Simulation summary

Formula & Case & Method & Remark & net number of Ir atoms deposited per unit area per cycle at 100 °C [atoms/nm²] & net number of Ir atoms deposited per unit area per cycle at 200 °C [atoms/nm²] & net number of Ir atoms deposited per unit area per cycle at 300 °C [atoms/nm²] & net number of Ir atoms deposited per unit area per cycle at 400 °C [atoms/nm²] \\
\hline
Ir(CH2CHCHCH2)Cp/CH$_3$CH(CH$_3$)OH thermal ALD process for Ir on Ir(111) & doses: 10 Pa for 2 s then 100 Pa for 10 s, with 5 s purges & a mean-field microkinetic model on RPBE//rev-vdW-DF2 (worse than guessing on published processes) & this model missed its lab check; the model has no sink for the precursor's carbon, so any that stays limits growth; no growth of Ir; that may be false, as this functional puts deposition too far uphill & 0.00 & 0.00 & 0.00 & 0.00 \\